Simulation summary

Within WC, Nb substituting for Al (site 3 of 5) in TiAl3 (I4/mmm) (8.33% Nb) is found to have a density of states within about 0.4 eV of the Fermi level of 0.440 states/eV per atom.